Calculated properties

crystal & symmetry & case & theory & erbium Bader net charge at a total defect charge of 0 [e] \\
\hline
cubic Sc2O3 & Ia-3 & Er on Sc's site, on the 24d site with 6 O neighbours at a mean 2.12 Å & r²SCAN & 2.15 \\